Simulation summary

We ran DSH on Ca3InN3 (space group P6_3/m, hexagonal) and found that its calculated widest gap near the Fermi level is 1.782 eV and its calculated gap between filled and empty levels is 1.782 eV.